Calculated properties

Compound & System & Method & Remark & Result \\
\hline
free pair of neutral chromium and tin atoms & lowest electronic state found, relative to the separated-atom limit & scalar-relativistic MP2 & not checked against measurements & pair interaction energy at an interatomic distance of 1.4 Å 30.85 eV; pair interaction energy at an interatomic distance of 1.5 Å 20.13 eV; pair interaction energy at an interatomic distance of 1.6 Å 13.07 eV; pair interaction energy at an interatomic distance of 1.8 Å 5.224 eV; pair interaction energy at an interatomic distance of 2 Å 1.710 eV; pair interaction energy at an interatomic distance of 2.2 Å -0.044 eV \\
an isolated pair of neutral Cd and I atoms & lowest electronic state found, relative to the separate atoms & scalar-relativistic CCSD(T) & not checked against measurements; less sure, as one determinant describes the pair poorly & pair interaction energy at an interatomic distance of 0.9 Å 465.3 eV \\
free pair of neutral molybdenum and ruthenium atoms & lowest electronic state found, relative to the separated-atom limit & scalar-relativistic LDA & not checked against measurements & pair interaction energy at an interatomic distance of 0.7 Å 889.2 eV; pair interaction energy at an interatomic distance of 0.8 Å 519.9 eV; pair interaction energy at an interatomic distance of 0.9 Å 301.0 eV; pair interaction energy at an interatomic distance of 1 Å 175.7 eV; pair interaction energy at an interatomic distance of 1.1 Å 102.7 eV; pair interaction energy at an interatomic distance of 1.2 Å 58.68 eV \\
free pair of neutral aluminum and mercury atoms & lowest electronic state found, relative to the separated-atom limit & scalar-relativistic LDA & not checked against measurements & pair interaction energy at an interatomic distance of 0.25 Å 9743.1 eV; pair interaction energy at an interatomic distance of 0.3 Å 6248.2 eV; pair interaction energy at an interatomic distance of 0.35 Å 4211.4 eV; pair interaction energy at an interatomic distance of 0.4 Å 2940.8 eV; pair interaction energy at an interatomic distance of 0.45 Å 2098.5 eV; pair interaction energy at an interatomic distance of 0.5 Å 1523.3 eV \\